First-principles data

With r2SCAN on HSE06 geometries, we obtain for a substitutional Tc impurity at the Si site (TcSi) in 4H-carborundum in P63mc, #186 (4H polytype, charge 0, spin 1/2, on the quasi-cubic site of Si, about C1 symmetry, nucleus: Tc with 4 C at 1.97 to 2.04 Å, part of the defect and with the most spin) (remark: not checked against measurements) a C_Q(⁹⁹Tc) of -34.2 MHz.

Calculations on the decomposition of C2H2* to CHC* + H* on the Al/Ir termination of IrAl(110) in the presence of preadsorbed aluminum (15.6 atoms/nm²) (1.02 nm² cell) with rev-vdW-DF2 (remark: not checked against measurements) yield a reaction energy for separately adsorbed reactants and products of 0.88 eV.